crystal & space group & method & remark & enthalpy of formation [eV/atom] \\
\hline
rhombohedral InAu2Sb & R-3m & vdW-DF3-opt2 & doubtful: it includes the strain energy of another functional's geometry & -0.08 \\
orthorhombic ordered Ba0.5Ca0.5Pb2 & Pnma & r2SCAN+SOC & - & -0.55 \\
orthorhombic B4AlSb3As2 & Imm2 & DFT-r2SCAN & - & 0.25 \\
monoclinic AlGa2Si3P3 & Cm & AM05 & doubtful: it includes the strain energy of another functional's geometry & -0.27 \\
monoclinic MgAl2Nb6C3 & Cm & PET-OMAD-S (machine-learned potential) & - & -0.48 \\
trigonal Pt2NiCu9 & P-3m1 & SevenNet-0 (machine-learned potential) & - & -0.08 \\
monoclinic Cd2MnNbO6 & C2 & DFT-r2SCAN & not the ground state & -2.05 \\
tetragonal MnGe4Se5 & I4 & optPBE-vdW & doubtful: it includes the strain energy of another functional's geometry & -0.23 \\
monoclinic Y3Ga2Ge2 & C2/m & DFT-r2SCAN & - & -0.86 \\
tetragonal CuAlSe2 & P4_2/m & DFT-HSE06 & - & -0.73 \\
trigonal Ba3Bi2S8 & P-3m1 & PBEsol+D3(BJ) & - & -1.03 \\
orthorhombic ordered CdS0.25Se0.75 & Amm2 & PBEsol+D3(BJ) & doubtful: it includes the strain energy of another functional's geometry & -0.50 \\
monoclinic TaSn3Te4S2Se2 & Pm & r2SCAN+rVV10 & - & -0.39 \\
trigonal TaSeTe & P3m1 & PET-MAD-S 1.6 (machine-learned potential) & doubtful: it includes the strain energy of another functional's geometry & -0.64 \\
orthorhombic CaYRhGa & Amm2 & DFT-HSE06 & doubtful: it includes the strain energy of another functional's geometry & -0.68 \\
cubic Ba3InO & Pm-3m & DFT (LDA) & doubtful: it includes the strain energy of another functional's geometry & -1.37 \\